Q: What does r2SCAN give for tetragonal Nb4K2RbCsO12 [I4/mmm]?
A: The ρ is 5.420 g cm⁻³, the nearest-neighbor distance averaged over all atoms is 2.183 angstrom, the a-axis length is 8.079 angstrom, the c-axis lattice parameter is 8.074 angstrom, the avg. distance from Rb to its 12 NNs is 2.856 angstrom and the avg. distance from Cs to its 12 NNs is 2.886 angstrom.